Simulation summary

r²SCAN+rVV10 predicts that Bi₃SbS₆ [P2₁/m] has a b-axis hole effective mass of 0.78 mₑ, a hole mass along the a-axis of 1.8 mₑ and a mh* (⊥ ab plane) of 6.7 mₑ.

r²SCAN+U predicts that LaCuZnFeO6 [Pc] has a mh* (25° from a*) of 3.1 mₑ, a b-axis hole effective mass of 5.0 mₑ and a hole effective mass at 5° from [101̄] of 42 mₑ.

r²SCAN gives Sr₃SiP₄ [Pnma] a b-axis hole effective mass of 0.29 mₑ, an effective mass of holes in the c direction of 1.2 mₑ and a hole mass along the a-axis of 4.2 mₑ.

r²SCAN+rVV10 gives Rb₂KCeCl₈ [P1̄] a hole effective mass at 14° from the a axis of 5.1 mₑ and a hole effective mass at 14° from the b axis of 26 mₑ.

r²SCAN+rVV10 gives C₁₈H₂₆N₂O₂₀Yb₂ [P1̄] a mh* (10° from a*) of 20 mₑ and a hole effective mass at 8° from the b axis of 37 mₑ.

r²SCAN predicts that TlAlCr₂O₈ [C2/m] has a mh* (⊥ ab plane) of 1.5 mₑ, a b-axis hole effective mass of 2.8 mₑ and a hole mass along the a-axis of 7.3 mₑ.

r²SCAN predicts that Li₂PmYS₄ [P2/m] has an effective mass of holes normal to the (100) plane of 0.45 mₑ, an effective mass of holes in the c direction of 2.3 mₑ and a b-axis hole effective mass of 2.3 mₑ.

r²SCAN predicts that Y2ScAlS6 [R3] has a hole effective mass in the ab plane of 1.7 mₑ and an effective mass of holes in the c direction of 0.41 mₑ.